Computed values

At the hybrid DFT (HSE06) level, CsCl-type PbSe (at 2 GPa) (remark: doubtful) shows a density of states within about 0.2 eV of the Fermi level of 0.232 states/eV per atom.